When Be1 Mo2 O16 P4 in No. 114 is calculated with r2SCAN+U, the largest atomic moment is 0.41 μB, the magnetisation is 0.00 T and the lead of parallel spins over the best other order is -2 meV per magnetic atom.
When Ga1 Lu1 O4 Zn1 in No. 160 is calculated with HSE06, the net magnetic moment is 0.0 μB/atom.
We ran r2SCAN on Fe4 Ni1 P1 in No. 124 and found that its volume is 12 Å³/atom.
We ran r2SCAN on FeTiN2 in P63/mmc and found that its net magnetic moment is 0.0 μB/atom.